{"compound": "Fr3Mg2F7", "space_group": "I4/mmm", "method": "DFT (r2SCAN)", "volume [Å³/atom]": 18}
{"compound": "Cu2 Ge1 La1 Si1 Y1", "space_group": "P3m1", "method": "DFT (r2SCAN)", "absorption of a small sphere in water (400 to 700 nm) [μm²/μm³]": 18, "absorption of a small sphere in water (700 to 1350 nm) [μm²/μm³]": 4.7}
{"compound": "La2MnAlS6", "space_group": "P21/c", "method": "DFT (r2SCAN)", "shear modulus [GPa]": 34.9, "Young's modulus [GPa]": 89.8, "Poisson ratio": 0.29, "density [g/cm³]": 4.34, "hydrostatic bulk modulus [GPa]": 68.7, "universal anisotropy index": 0.47}
{"compound": "Br6 In3 Np1", "space_group": "P2₁/c", "method": "r2SCAN+U", "electrons per atom (filled shells, In 5s)": 1.9, "band centre from the valence band top (filled shells, In 5s) [eV]": -2.68, "electrons per atom (filled shells, In 5p)": 0.8, "electrons per atom (filled shells, Np 6d)": 1.7, "electrons per atom (filled shells, Np 5f)": 4.2, "band centre from the valence band top (filled shells, Np 5f) [eV]": -0.48}
{"compound": "Ag1 Mo1 Nb1 O6", "space_group": "P3̄1c", "method": "DFT (r2SCAN)", "nearest neighbours (Mo–O) [Å]": 1.92, "nearest neighbours (Nb–O) [Å]": 1.99, "nearest neighbours (Ag–O) [Å]": 2.42}
{"compound": "YPd3Ga4", "space_group": "P4/mmm", "method": "DFT (r2SCAN)", "electrons per atom (filled shells, Y 4d)": 1.8, "band centre from the Fermi level (filled shells, Y 4d) [eV]": -2.31, "electrons per atom (filled shells, Pd 4d)": 9.3, "band centre from the Fermi level (filled shells, Pd 4d) [eV]": -3.70, "electrons per atom (filled shells, Ga 4s)": 1.1, "band centre from the Fermi level (filled shells, Ga 4s) [eV]": -6.72}
{"compound": "MnPt5Ge", "space_group": "P4/mmm", "method": "DFT (r2SCAN)", "interband ε2 (0.5 eV)": 45, "interband ε2 (0.75 eV)": 29, "interband ε2 (1 eV)": 28, "interband ε2 (1.25 eV)": 25, "interband ε2 (1.5 eV)": 27, "interband ε2 (2 eV)": 32}
{"compound": "Mn3 Pd5", "space_group": "Cmmm", "method": "DFT (r2SCAN)", "nearest neighbours (Mn–Pd) [Å]": 2.64, "nearest neighbours (Pd–Pd) [Å]": 2.72}
{"compound": "Ni1 P1 Ru1", "space_group": "P4/nmm", "method": "DFT (r2SCAN)", "interband ε2 (0.5 eV)": 67, "interband ε2 (0.75 eV)": 40, "interband ε2 (1 eV)": 31, "interband ε2 (1.25 eV)": 29, "interband ε2 (1.5 eV)": 25, "interband ε2 (2 eV)": 20}
{"compound": "O12 Pb1 Rb2 U3", "space_group": "R3̄m", "method": "r2SCAN + SOC", "valence spin splitting [meV]": 0.00, "valence spin splitting coefficient α [eV Å]": 0.00, "conduction spin splitting [meV]": 0.00, "conduction spin splitting coefficient α [eV Å]": 0.00}
{"compound": "La4MgCo", "space_group": "C2/c", "method": "DFT (r2SCAN)", "volume [Å³/atom]": 31}
{"compound": "Al1 Ga1 Ir1 Rh1", "space_group": "F4̄3m", "method": "DFT (r2SCAN)", "interband ε2 (0.5 eV)": 22, "interband ε2 (0.75 eV)": 25, "interband ε2 (1 eV)": 24, "interband ε2 (1.25 eV)": 22, "interband ε2 (1.5 eV)": 19, "interband ε2 (2 eV)": 14}
{"compound": "C₁₈H₁₀F₄I₂OS", "space_group": "P1̄", "method": "r2SCAN+rVV10", "electrons per atom (filled shells, C 2p)": 2.7, "band centre from the valence band top (filled shells, C 2p) [eV]": -4.81, "electrons per atom (filled shells, H 1s)": 0.7, "band centre from the valence band top (filled shells, H 1s) [eV]": -5.60, "electrons per atom (filled shells, O 2p)": 4.8, "band centre from the valence band top (filled shells, O 2p) [eV]": -2.83}
{"compound": "LaYCuAg", "space_group": "F-43m", "method": "DFT (r2SCAN)", "electrons per atom (filled shells, La 5d)": 2.5, "band centre from the Fermi level (filled shells, La 5d) [eV]": -1.86, "electrons per atom (filled shells, La 4f)": 0.2, "band centre from the Fermi level (filled shells, La 4f) [eV]": -1.51, "electrons per atom (filled shells, Y 4d)": 2.0, "band centre from the Fermi level (filled shells, Y 4d) [eV]": -1.76}
{"compound": "O29 Ta12", "space_group": "C2/m", "method": "hybrid DFT (HSE06)", "calculated band gap [eV]": 0.0}
{"compound": "Al1 Ca1 O6 Sc1 Si1", "space_group": "C2", "method": "DFT (r2SCAN)", "energy above hull [meV/atom]": 12, "cohesive energy [eV/atom]": 6.59, "density [g/cm³]": 3.35}
{"compound": "Al1 Ba1 Bi1 S4", "space_group": "P2₁/m", "method": "r2SCAN+rVV10 shifted to the HSE06 gap", "refractive index at 589 nm (along b)": 2.68, "refractive index at 589 nm (perpendicular to the bc plane)": 2.76, "refractive index at 589 nm (along c)": 2.80}
{"compound": "Fe2 I8 Zr1", "space_group": "C2/m", "method": "r2SCAN+U+rVV10", "electron mass (along b) [m_e]": 9.0, "electron mass (at 3° from a) [m_e]": 22}
{"compound": "H6 K2 O6 Sn1", "space_group": "R3̄", "method": "DFT (r2SCAN)", "nearest neighbours (O–H) [Å]": 0.98, "nearest neighbours (Sn–O) [Å]": 2.07, "nearest neighbours (K–O) [Å]": 2.77}
{"compound": "Ge1 S1 Te2 Y4", "space_group": "P2/m", "method": "r2SCAN+rVV10", "states at the Fermi level per eV per atom of its element (Y 4d)": 0.57, "states at the Fermi level per eV per atom of its element (Ge 4s)": 0.004, "states at the Fermi level per eV per atom of its element (Ge 4p)": 0.10, "states at the Fermi level per eV per atom of its element (Te 5s)": 0.004, "states at the Fermi level per eV per atom of its element (Te 5p)": 0.080, "states at the Fermi level per eV per atom of its element (S 3p)": 0.044}
{"compound": "Ag1 Ca1 F6 Ru1", "space_group": "P4₂nm", "method": "r2SCAN shifted to the HSE06 gap", "refractive index at long wavelengths": 1.60, "electronic permittivity": 2.55, "refractive index at 589 nm": 1.62, "birefringence at long wavelengths": 0.021, "birefringence at 589 nm": 0.021, "onset of direct absorption at 1 per μm [eV]": 2.78}
{"compound": "AgCuSn2Se4", "space_group": "Fmm2", "method": "r2SCAN+rVV10", "states at Fermi level with spin-orbit coupling [per eV per atom]": 0.19}
{"compound": "L21 Ru₂HfAl", "method": "DFT (r2SCAN)", "mean Bader basin volume (Ru) [Å³]": 20.8, "mean Bader basin volume (Hf) [Å³]": 12.0, "mean Bader basin volume (Al) [Å³]": 6.8}
{"compound": "Co4 Fe1 Hf5", "space_group": "P4/mmm", "method": "DFT (r2SCAN)", "electrons per atom (filled shells, Hf 5d)": 3.2, "band centre from the Fermi level (filled shells, Hf 5d) [eV]": -2.54, "electrons per atom (filled shells, Fe 3d)": 6.9, "band centre from the Fermi level (filled shells, Fe 3d) [eV]": -1.56, "electrons per atom (filled shells, Co 3d)": 7.8, "band centre from the Fermi level (filled shells, Co 3d) [eV]": -2.45}
{"compound": "In2 Sr8 Tl1", "space_group": "C2/m", "method": "DFT (r2SCAN)", "sizes of spin moments (with spin-orbit coupling, Tl) [μB]": 0.15, "net spin moment (with spin-orbit coupling) [μB per formula unit]": 0.97}
{"compound": "Co7 V1", "space_group": "P6̄m2", "method": "DFT (r2SCAN)", "log moment slope with log volume": 1.05, "hydrostatic bulk modulus [GPa]": 212}
{"compound": "Au6 Pd1 Sc1", "space_group": "C2/m", "method": "DFT (r2SCAN)", "wavelength (dip in reflectance) [nm]": 570, "reflectance (dip in reflectance) [%]": 49}
{"compound": "B2 Cl8 Na1 Tl1", "space_group": "R3̄", "method": "r2SCAN+rVV10", "distance to the next valence band [eV]": 0.00}
{"compound": "Ba1 F6 Ti1", "space_group": "R3̄m", "method": "DFT (r2SCAN)", "gap slope with pressure [meV/GPa]": 3.5, "calculated gap slope with log volume [eV]": -0.20, "calculated least direct gap slope with log volume [eV]": -0.36, "hydrostatic bulk modulus [GPa]": 59.0}
{"compound": "B4 Mn1 W3", "space_group": "Pmm2", "method": "DFT (r2SCAN)", "nearest neighbours (B–B) [Å]": 1.84, "nearest neighbours (Mn–B) [Å]": 2.22, "nearest neighbours (W–B) [Å]": 2.29}
{"compound": "Co1 K2 O10 Si4", "space_group": "P1̄", "method": "r2SCAN+U", "magnetic moment [μB/atom]": 0.2}
{"compound": "Ga4 Ti2 Y1", "space_group": "I4/mmm", "method": "DFT (r2SCAN)", "permittivity at 633 nm (ε1)": 4.2, "permittivity at 633 nm (ε2)": 21}